DFT results

At the MACE-MPA-0+D3(BJ) (machine-learned potential) level, Li_Al in chalcopyrite AgAlS₂ (on 1 of 10 sublattice sites) shows an energy of substitution of 1.7 eV. According to r2SCAN+rVV10, a neutral Sn-on-Mn antisite (site 1 of 2) in MgMn2SnO6 in R3 (40-atom cell) has a calculated largest spacing between adjacent energy levels near the Fermi level of 0.894 eV and a calculated HOMO-LUMO gap of 0.335 eV. At the PBEsol level, HfNb₂Ta₂ in R-3m shows a N(E) within ~0.2 eV of EF of 1.377 states/eV per atom, a G_Hill of 53.12 GPa, a polycrystalline Young's modulus (Hill) of 144.5 GPa, a c11 of 245.3 GPa, a c12 of 141.7 GPa and a c13 of 128.5 GPa. According to r2SCAN, Alᵢ⁰ in AlAs₄In₅P₂ in Cm (calculated in a cell of 36 atoms) has a largest displacement of a host atom of 0.171 Å. According to r2SCAN, the (110) surface of Pt5Zn in P4/mmm (9.7 Å film) has a surface formation energy of 2.0 J/m². At the r2SCAN-L level, a (110) film of GaMg₄Zn (thickness ≈ 12 Å, Si substituted for the outermost Ga) (remark: doubtful) shows a work function Φ of 3.8 eV. At the r2SCAN+SOC level, V_C⁰ (site 3 of 3) in C₃Hf₃N₂Ti₂ in R3m (calculated in a cell of 40 atoms) shows a N(E) within ~0.4 eV of EF of 0.271 states/eV per atom. According to r2SCAN, Al₈FeOs₂Ru in Pm has a net magnetic moment μ of 0.1 μB/atom.